Computed values

At the BLYP level, Sc5SiS4 (I4/m) shows a volume per atom of 19.2 Å3/atom.
At the GGA-PBEsol level, CaO12Zn7 (#204) shows a R(589 nm) of 63.32 %, a real part of the complex refractive index at 589 nm of 0.901, an extinction coefficient k at 589 nm of 2.492, a real part of the complex refractive index at 193 nm of 1.783 and an extinction coefficient k at 193 nm of 0.375.
According to LDA, AgCo2AlTe4 (I-42m) (remark: not the ground state; doubtful) has a DOS near EF (about ±0.2 eV) of 0.883 states/eV per atom.
According to HSE, YBO2Se (Cmc21) has a distance from oxygen to the furthest atom in its first coordination sphere of 1.388 Å.
At the r2SCAN+rVV10 level, Al6NiTi (#12) (P = 5 GPa) shows a DOS near EF (about ±0.2 eV) of 0.369 states/eV per atom.
At the rev-vdW-DF2 level, alpha-elemental nitrogen (#205) (uniaxial strain ∥ [110]: -2.4%) shows an electron effective mass m* of 1.73 m_0.
According to r²SCAN, RuSn3Sr (#107) (with the lattice vectors of SrNiSn3) has a nearest-neighbor distance averaged over all atoms of 2.725 Å and an average distance from the Ru site to its 5 nearest neighbors of 2.570 Å.
According to LDA, a two-dimensional crystal of ordered GeSe0.5Te0.5 has an IP of 4.56 eV.
At the GGA-PBEsol level, Ge2NiSeTe2 (#139) (remark: not the ground state; doubtful) shows a DOS near EF (about ±0.2 eV) of 0.520 states/eV per atom, a Hill shear modulus of 38.43 GPa, a polycrystalline Young's modulus (Hill) of 96.44 GPa, an elastic modulus C11 of 108.5 GPa, an elastic modulus C12 of 62.51 GPa and an elastic modulus C13 of 15.56 GPa.
According to r²SCAN, AlCr8 (#139) (uniaxial strain ∥ [001]: -1%) has a DOS near EF (about ±0.2 eV) of 0.667 states/eV per atom, a ΔE vs. the undeformed cell of 1.508 meV/atom and a tension-positive uniaxial stress of -4.400 GPa.
At the LDA level, HfPbSe3 (#38) shows a volume per atom of 27.5 Å3/atom.
According to r²SCAN, Sn3Si3N8 (C2) has an electron effective mass m* of 0.27 m_0.